Ni$_{9}$O$_{10}$Zn (110) (space group P$\bar{1}$, no. 2) (Ni$_{5}$O$_{5}$ termination above ZnNi$_{4}$O$_{5}$, from the bulk band edges) was studied in HSE, where its electron affinity χ equals 1.55 eV.
Within r²SCAN+rVV10, ScTe$_{3}$Y (10$\bar{2}$) (space group P2$_{1}$/m, no. 11) (Te termination above Te and Sc, from the bulk band edges) is found to have an electron affinity χ of 4.79 eV.
Within HSE, the (001) surface of BaCuO2(O2) (space group P-1) (ending in O over BaO, from the bulk band edges) is found to have an electron affinity χ of 3.10 eV.
Within HSE, the (100) face of PtSm2BaO5 (space group P4/mbm, No. 127) (Sm-terminated, with 2 O beneath, from the bulk band edges) (remark: 4f levels left out) is found to have an electron affinity χ of 0.33 eV.
InLiO$_{7}$P$_{2}$ (001) (space group P2$_{1}$, no. 4) (a half-occupied layer of O termination above PO, a half-occupied layer of O and O, from the bulk band edges) was studied in HSE, where its electron affinity χ equals 5.12 eV.
Ba$_{2}$Se$_{2}$SiTe$_{2}$ (001) (space group P2$_{1}$/m, no. 11) (Ba termination above Te, from the bulk band edges) was studied in HSE, where its electron affinity χ equals 1.86 eV.
huntite-type Al$_{3}$B$_{4}$HoO$_{12}$ (01$\bar{1}$2) (O termination above AlBO (out of HoAlB$_{2}$O$_{2}$), O and O, from the bulk band edges) was studied in HSE (remark: 4f levels left out), where its electron affinity χ equals 1.10 eV.
Within r²SCAN+rVV10, C$_{28}$H$_{26}$Mn$_{2}$N$_{4}$O$_{10}$ (110) (space group P$\bar{1}$, no. 2) (H termination above MnCH, from the bulk band edges) is found to have an electron affinity χ of 3.92 eV.